a single gas-phase pair of neutral Ga and Y atoms (spin-polarized (unrestricted), lowest state found) was studied in scalar-relativistic MP2 (remark: less sure, as one determinant describes the pair poorly; unlike r2SCAN's), where its net number of unpaired spins (2.4 Å apart) equals 4.